Computed values

With LAK on r2SCAN geometries, we obtain for an In atom (with a share of the trapped electrons; neighbours O at 2.11, 2.20 and 2.20 Å; nearest metal Zn at 2.87 Å; 3.75 Å from the defect) at an O vacancy holding one H (charge -1; as H on metal; the missing O was bonded to 1 In and 2 Ga; nearest metals Ga at 1.7 Å, Ga at 1.8 Å, In at 2.5 Å, Ga at 3.4 Å and Zn at 3.4 Å) in a-InGaZnO4 obtained at a quenching rate of 270 K ps⁻¹ (remark: such values missed their lab check, which had only other elements; a learned potential made the glass; metals trap two of the electrons, and in HSE06 such forms are almost never as stable as charge +1; includes a lasting rearrangement of the glass) a ¹¹⁵In NQCC (C_Q) of -359 MHz and an EFG asymmetry parameter η of 0.35. Calculations on an In atom (bonded to 5 O at 2.08 to 2.17 Å) in amorphous In-Ga-Zn oxide (In:Ga:Zn = 2:1:1) (defect-free, quenched sample 1) with r2SCAN (remark: such values missed their lab check, which had only other elements; a learned potential made the glass) yield a ¹¹⁵In NQCC (C_Q) of 126 MHz and an EFG asymmetry parameter η of 0.70. Calculations on an In atom (with a share of the trapped electrons; neighbours O at 2.11, 2.15, 2.27 and 2.45 Å; nearest metal Ga at 2.71 Å; 1.77 Å from the defect) at an O vacancy holding one H (charge -1; as H on metal; the missing O was bonded to 1 In, 1 Ga and 1 Zn; nearest metals Ga at 1.4 Å, In at 1.8 Å, Zn at 2.2 Å, In at 3.2 Å and Zn at 3.3 Å) in amorphous multicomponent oxide with In, Ga and Zn cations in a mole ratio of 4:2:3 with LAK on r2SCAN geometries (remark: such values missed their lab check, which had only other elements; a learned potential made the glass; it may ionize in a larger cell; metals trap two of the electrons, and in HSE06 such forms are almost never as stable as charge +1) yield a ¹¹⁵In NQCC (C_Q) of -401 MHz and an EFG asymmetry parameter η of 0.20. With LAK on r2SCAN geometries, we obtain for an In atom (bonded to 6 O at 2.09 to 2.49 Å) in amorphous In-Zn oxide (In:Zn = 1:2) (defect-free, quenched sample 2) (remark: such values missed their lab check, which had only other elements; a learned potential made the glass; the sign means little, as η is near 1) a ¹¹⁵In NQCC (C_Q) of -153 MHz. Calculations on an In atom (bonded to 6 O; 3.38 Å from the defect) at interstitial H (charge -1; as a hydroxyl; nearest metals Ga at 2.3 Å, In at 2.6 Å, In at 2.7 Å, Ga at 2.7 Å and In at 2.9 Å) in amorphous In-Ga-Zn oxide (In:Ga:Zn = 2:2:1) with LAK on r2SCAN geometries (remark: such values missed their lab check, which had only other elements; a learned potential made the glass; the structure isn't a minimum in HSE06; metals trap two of the electrons, and in HSE06 such forms are almost never as stable as charge +1) yield a ¹¹⁵In NQCC (C_Q) of 147 MHz. Calculations on an In atom (neighbours O at 2.00, 2.06, 2.14, 2.16 and 2.40 Å; nearest metal In at 3.04 Å; 2.34 Å from the defect) at an O vacancy (charge +2; the missing O was bonded to 1 In, 1 Ga and 2 Zn; nearest metals In at 2.3 Å, Zn at 2.4 Å, Zn at 2.5 Å, Ga at 3.1 Å and Zn at 3.2 Å) in amorphous multicomponent oxide with In, Ga and Zn cations in a mole ratio of 4:1:1 with LAK on r2SCAN geometries (remark: such values missed their lab check, which had only other elements; a learned potential made the glass; includes a lasting rearrangement of the glass) yield a ¹¹⁵In NQCC (C_Q) of -382 MHz and an EFG asymmetry parameter η of 0.76. With r2SCAN, we obtain for an In atom (bonded to 6 O at 2.09 to 2.35 Å) in amorphous multicomponent oxide with In, Ga and Zn cations in a mole ratio of 5:1:3 (pristine structure from quench run 4) (remark: such values missed their lab check, which had only other elements; a learned potential made the glass) a ¹¹⁵In NQCC (C_Q) of -125 MHz and an EFG asymmetry parameter η of 0.68. Calculations on an In atom (bonded to 6 O; 3.59 Å from the defect) at an O vacancy holding two H (charge 0; as two H on metals; the missing O was bonded to 3 In and 1 Ga; nearest metals Ga at 1.9 Å, In at 2.3 Å, In at 2.6 Å, In at 2.6 Å and Ga at 3.3 Å) in amorphous multicomponent oxide with In, Ga and Zn cations in a mole ratio of 2:1:2 with HSE06 on r2SCAN geometries (remark: such values missed their lab check, which had only other elements; a learned potential made the glass; the sign means little, as η is near 1) yield a ¹¹⁵In NQCC (C_Q) of 123 MHz. With r2SCAN with semicore states, we obtain for an In atom (bonded to 5 O at 2.06 to 2.31 Å) in amorphous ternary oxide containing indium and zinc in a mole ratio of 5 to 1 (pristine structure from quench run 2) (remark: such values missed their lab check, which had only other elements; a learned potential made the glass) a ¹¹⁵In NQCC (C_Q) of 232 MHz. With r2SCAN, we obtain for an In atom (bonded to 6 O; 2.72 Å from the defect) (the higher in coupling of 2 such) at interstitial H (charge +1; as a hydroxyl; nearest metals In at 2.7 Å, In at 2.7 Å, In at 2.7 Å, In at 2.8 Å and In at 2.9 Å) in In2O3 in the amorphous phase (remark: such values missed their lab check, which had only other elements; a learned potential made the glass) a ¹¹⁵In NQCC (C_Q) of -136 MHz and an EFG asymmetry parameter η of 0.43. With LAK on r2SCAN geometries, we obtain for an In atom (bonded to 5 O at 2.04 to 2.20 Å) in amorphous ternary oxide containing indium and gallium in a mole ratio of 3 to 1 (pristine structure from quench run 4) (remark: such values missed their lab check, which had only other elements; a learned potential made the glass) a ¹¹⁵In NQCC (C_Q) of -146 MHz. With LAK on r2SCAN geometries, we obtain for an In atom (bonded to 6 O; 3.79 Å from the defect) at an O vacancy holding two H (charge +2; as one H on metal and a hydroxyl; the missing O was bonded to 2 In and 1 Ga; nearest metals Ga at 1.9 Å, In at 2.3 Å, In at 2.3 Å, Ga at 3.6 Å and In at 3.7 Å) in amorphous ternary oxide containing indium and gallium in a mole ratio of 1 to 1 (remark: such values missed their lab check, which had only other elements; a learned potential made the glass) a ¹¹⁵In NQCC (C_Q) of -257 MHz. With HSE06 on r2SCAN geometries, we obtain for an In atom (bonded to 4 O; 3.24 Å from the defect) at interstitial H (charge +1; as a hydroxyl; nearest metals Zn at 2.6 Å, In at 2.7 Å, In at 2.7 Å, In at 2.9 Å and Zn at 2.9 Å) in amorphous multicomponent oxide with In, Ga and Zn cations in a mole ratio of 5:1:6 (remark: such values missed their lab check, which had only other elements; a learned potential made the glass) a ¹¹⁵In NQCC (C_Q) of 304 MHz.